DFT results

Q: What does DFT (PBE) give for a substitutional Be impurity at the Ga site in ZB gallium monoarsenide (1 in 16) (remark: doubtful)?
A: The substitution energy is 0.62 eV.

Task: estimate the PET-OMat-S (machine-learned potential) result for Mn substituting for Mo (next to 4 Mo and 4 W) in WMo2 in C2/m (1 in 24).
Answer: substitution energy 0.57 eV

Task: estimate the DFT (PBEsol) result for a substitutional Mg impurity at the Cd site (site 3 of 4) in rhombohedral Cd6SSe5 in R3, rhombohedral (1 in 12) (remark: doubtful: it includes the strain energy of another functional's geometry).
Answer: substitution energy -1.52 eV

Task: estimate the SevenNet-l3i5 (machine-learned potential) result for Si substituting for Ga in GaAl3PAs3 in R3m (1 in 4).
Answer: substitution energy 0.78 eV

Task: estimate the r2SCAN+rVV10 result for a substitutional Bi impurity at the Sn site in hexagonal MoSnS4 in P-6m2, hexagonal (1 in 4) (remark: doubtful: it includes the strain energy of another functional's geometry).
Answer: substitution energy 1.59 eV

Q: What does DFT (PBEsol) give for a substitutional K impurity at the Rb site in orthorhombic RbCdScN2 in Pmm2, orthorhombic (1 in 6) (remark: doubtful: it includes the strain energy of another functional's geometry)?
A: The substitution energy is 0.04 eV.

Task: estimate the DFT (PBE) result for a substitutional Bi impurity at the Mg site in orthorhombic MgAl2HfO6 in Imm2, orthorhombic (1 in 4).
Answer: substitution energy 5.79 eV

Q: What does DFT-LDA give for Br substituting for Te (site 2 of 2) in mitrofanovite Pt3Te4 in R-3m (1 in 16) (remark: doubtful: it includes the strain energy of another functional's geometry)?
A: The substitution energy is -0.04 eV.

Task: estimate the DFT (PBE) result for a substitutional W impurity at the Ta site in orthorhombic chromium(III) tantalate (CrTaO4) in Cmmm, orthorhombic (1 in 4) (remark: doubtful: it includes the strain energy of another functional's geometry).
Answer: substitution energy 2.88 eV

Task: estimate the DFT (PBE) result for a substitutional B impurity at the Si site (site 2 of 2) in tetragonal HfZrSi2O8 in I-4m2, tetragonal (1 in 8).
Answer: substitution energy 3.71 eV

Q: What does r2SCAN meta-GGA give for a substitutional Ta impurity at the Hf site (site 2 of 2) in tetragonal Hf3ZrO8 in P-4m2, tetragonal (1 in 12) (remark: doubtful: it includes the strain energy of another functional's geometry)?
A: The substitution energy is 3.53 eV.

Task: estimate the r2SCAN meta-GGA result for a substitutional Sc impurity at the Hf site (site 1 of 2) in monoclinic HfSiC2 in Cm, monoclinic (under -1.5% of biaxial strain in the (11-20) plane (on the ordered crystal's own axes), 1 in 8).
Answer: substitution energy 1.15 eV

Task: estimate the PET-OMAD-S (machine-learned potential) result for a substitutional P impurity at the C site (next to 6 W) in trigonal TiW3C2N2 in P3m1, trigonal (1 in 8).
Answer: substitution energy 1.78 eV

Q: What does PBE+D2 give for a substitutional P impurity at the S site in 2H-moly disulfide (under +1.5% of biaxial strain in the (0001) plane, 1 in 16) (remark: doubtful: it includes the strain energy of another functional's geometry)?
A: The substitution energy is 1.67 eV.

Task: estimate the PET-OMat-S (machine-learned potential) result for a substitutional In impurity at the Ga site (site 1 of 4) in orthorhombic Ga6AsSb5 in Pmm2, orthorhombic (1 in 12).
Answer: substitution energy 0.19 eV

Task: estimate the SevenNet-l3i5+D3(BJ) (machine-learned potential) result for a substitutional Sn impurity at the Ga site (site 2 of 2) in rhombohedral Sc2InGa2N5 in R3m, rhombohedral (1 in 8).
Answer: substitution energy 0.99 eV